Simulation summary

AuNiF6 [P3, no. 143] by PBEsol -> magnetic moment per atom 0.13 μ_B/atom